crystal, symmetry, system, functional, remark, result
In2Ga2PAs3, Fmm2, "neutral vacant In site (VIn), 32-atom supercell, referenced to the pure elements", N12, doubtful: it includes the strain energy of another functional's geometry, formation energy 3.33 eV
LaNiRuGe2, I-4m2, "(100) surface, 10.2 Å film", r2SCAN, -, density of states within about 0.2 eV of the Fermi level 0.427 states/eV per atom